Ba$_{2}$MgB$_{2}$S$_{6}$ in #12, neutral Vac$_{B}$, 33-atom cell
functional: AM05
M$_{tot}$ per cell: 1 Bohr magnetons
maximum atom-resolved spin moment: 0.166 Bohr magnetons